Simulation summary

1. BaPbC4N4S4 (#5): N12-SX calculated bandgap 3.97 eV
2. Ni5Sn (Cmmm): DFT-PBEsol B0 202 GPa